First-principles data

compound & functional & remark & thermodynamic threshold (T = 0 K) [eV] \\
\hline
electron-impact dissociative attachment of SiHFBr$_2$ gas forming SiHFBr and Br⁻ & B2GP-PLYP-D3(BJ)//ωB97X-D3(BJ) & not checked against measurements & 0.77 \\